Within r2SCAN, the 119Sn Mössbauer parameters of Ta6IrSn (No. 200) is found to have a chemical isomer shift of tin relative to SnO2 or CaSnO3 of 1.31 mm/s and a Sn quadrupole splitting of 0.00 mm/s.
Within r2SCAN, RbCaP3O9 (P-6c2) is found to have an energy separation between the two highest valence bands of 0.06 eV.